First-principles data

Calculations on gaseous BH3(SMe2) (name: (dimethyl sulfide)trihydridoboron) with ωB97M-V//ωB97X-D3(BJ) yield a S 3p contribution to the orbital from which the electron is removed in vertical ionisation of 53 %, a H 1s contribution to the orbital from which the electron is removed in vertical ionisation of 27 %, a B 2p contribution to the orbital from which the electron is removed in vertical ionisation of 13 % and an rms radius of the orbital vacated by ionization without geometry relaxation of 1.8 Å.
With ωB97M-V//ωB97X-D3(BJ), we obtain for gaseous ReS3 (name: rhenium trisulfide) (remark: spin-contaminated) a S 3p contribution to the orbital from which the electron is removed in vertical ionisation of 99 % and an rms radius of the orbital vacated by ionization without geometry relaxation of 2.4 Å.